Within PBEsol+DMFT, Ti$_{\mathrm{Hf}}$ (site 1 of 2) in CaHf$_4$S$_8$ (R$\bar{3}$m) (1 in every 8 substituted) is found to have a highest long-lived on-site d-electron moment in the paramagnetic (PM) phase of 0.682 Bohr magnetons and a largest equal-time local magnetic moment of any d shell of 1.619 Bohr magnetons.
Within MACE-MPA-0 (machine-learned potential), Hf$_{\mathrm{Ti}}$ in TiRhZn (P$\bar{3}$m1) (1 in every 12 substituted) is found to have an energy of substitution of -0.1 eV.
Within MS1, a (100) film of Mg3Pt7 (about 14 Å thick ({110} on the underlying cubic axes), with In for the outermost Mg) is found to have a work function of 4.5 eV.
Within DFT (LDA), the (11$\bar{2}$0) facet of InSnSb (P3m1) (d$_{slab}$ = 8.6 Å) (remark: doubtful: it includes the strain energy of another functional's geometry) is found to have a surface energy σ of 0.5 J m-2.
Cs$_2$Pt$_3$Te$_4$ (Fmmm) was studied in PET-OMAD-S+D3(BJ) (machine-learned potential) (remark: doubtful: it relaxed to a cell whose proportions differ from the given one's by over 8%; without LO-TO splitting), where its highest phonon wavenumber at q = 0 (without LO–TO splitting) equals 208 1/cm.
The (001) surface of BaTeSe2 (C2/c) (7.2 Å film) was studied in DFT-r2SCAN, where its surface energy σ equals 0.2 J m-2.
Within PBEsol+DMFT, RhInNa<sub>2</sub>Se<sub>4</sub> (P2/m, no. 10) is found to have a highest long-lived on-site d-electron moment in the paramagnetic (PM) phase of 0.000 Bohr magnetons and a largest equal-time local magnetic moment of any d shell of 1.155 Bohr magnetons.
Within DFT-r2SCAN, Rh$_3$PtAl$_4$ (P4/mmm) is found to have a lattice constant a of 2.938 Å and a lattice parameter c of 12.54 Å.
Ba$_2$V$_5$O$_9$ (P4/mmm) was studied in DFT-HSE06, where its electronic DOS in a window of about ±0.4 eV centered on the Fermi energy equals 0.143 states/eV per atom.
As$_3$PSe$_6$ (Cm) was studied in rev-vdW-DF2 (remark: doubtful: the cell and its end members may not have kept one structure), where its E$_{mix}$ (ref. P$_2$Se$_3$ and As$_2$Se$_3$, both C2/m) equals 5.244 meV atom⁻¹.
AuInTe$_2$ (I$\bar{4}$2m) was studied in MACE-MPA-0+D3(BJ) (machine-learned potential) (remark: without LO-TO splitting), where its highest phonon wavenumber at q = 0 (without LO–TO splitting) equals 195 1/cm.
The (010) surface of TiAlNb2C4 (C2/m) (7.7 Å film) was studied in DFT-PBEsol, where its work function equals 4.3 eV.